Calculated properties

tetragonal HfY4P5 (space group I4/mmm) / r2SCAN / elastic constant C11 189 GPa / elastic constant C12 79.0 GPa / elastic constant C13 31.6 GPa / elastic constant C33 237 GPa / elastic constant C44 56.3 GPa / elastic constant C66 101 GPa
Sr3InP (space group C2/m) / r2SCAN+rVV10 / elastic constant C46 3.0 GPa